DFT results

| compound | symmetry | case | method | remark | mean high-frequency relative permittivity | n∞ (orientational average) | expt. |
|---|---|---|---|---|---|---|---|
| rhombohedral MgPbO₃ | R3c, no. 161 | - | DFT (PBE) | doubtful | 6.206 | 2.491 | - |
| gallium mononitride | - | +1.5% (0001) biaxial strain | DFT (LDA) | - | 5.918 | 2.433 | unstrained GaN (P63mc): electronic permittivity = 5.35; unstrained GaN (wurtzite, P63mc): refractive index = 2.3 (infrared) |